zirconium (Zr), (0001) thin film, about 13 Å thick, with Nb for the outermost Zr; PBE; density of states within about 0.2 eV of the Fermi level 1.741 states/eV per atom